r²SCAN+D3(BJ) run on HfZrTi2Se8 [P3m1], -1% biaxial strain in the (0001) plane finished: lattice strain perpendicular to the (0001) planes = 0.530 %
PBEsol run on trigonal CdS4Zn3 [No. 156], +3% biaxial strain in the (0001) plane finished: lattice strain perpendicular to the (0001) planes = -2.001 %
PBE run on β-Ge3N4, +1% biaxial strain in the (0001) plane finished: lattice strain perpendicular to the (0001) planes = -0.438 %
PBEsol run on CeYCo6B4 [P6/mmm], +1.5% biaxial strain in the (0001) plane finished: lattice strain perpendicular to the (0001) planes = -1.466 %
PBE+D3(BJ) run on rhombohedral GaInSeTe [No. 160], +1.5% biaxial strain in the (0001) plane finished: lattice strain perpendicular to the (0001) planes = -1.084 %
PBE run on hexagonal Ba6GeN2Te [No. 187], -1% biaxial strain in the (0001) plane finished: lattice strain perpendicular to the (0001) planes = 0.157 %
PBE run on InAlAsSb [R3m], -2.4% biaxial strain in the (0001) plane finished: lattice strain perpendicular to the (0001) planes = 1.286 %
PBE run on rhombohedral Ge2Si3 [No. 160], -2.4% biaxial strain in the (0001) plane finished: lattice strain perpendicular to the (0001) planes = 0.943 %
LDA run on Nb2CN [R-3m], +3.6% biaxial strain in the (0001) plane finished: lattice strain perpendicular to the (0001) planes = -3.231 %
PBE run on rhombohedral As3Ga5Sb2 [No. 160], +1% biaxial strain in the (0001) plane finished: lattice strain perpendicular to the (0001) planes = -0.473 %
PBE run on 2H-CuGaO2 [P63/mmc], +1.5% biaxial strain in the (0001) plane finished: lattice strain perpendicular to the (0001) planes = -0.610 %
r2SCAN run on AlCZr2 MAX phase [No. 194], -1% biaxial strain in the (0001) plane finished: lattice strain perpendicular to the (0001) planes = 0.550 %
PBEsol run on InScO3 [P63/mmc], -1% biaxial strain in the (0001) plane finished: lattice strain perpendicular to the (0001) planes = 0.728 %
PBE run on EuPbS2 [R-3m], -1.5% biaxial strain in the (0001) plane finished: lattice strain perpendicular to the (0001) planes = 1.426 %
r2SCAN run on CdHgSeTe [P3m1], -3% biaxial strain in the (0001) plane finished: lattice strain perpendicular to the (0001) planes = 2.493 %
r²SCAN+rVV10 run on Mo2SSeTe2 [P3m1], +1% biaxial strain in the (0001) plane finished: lattice strain perpendicular to the (0001) planes = -0.476 %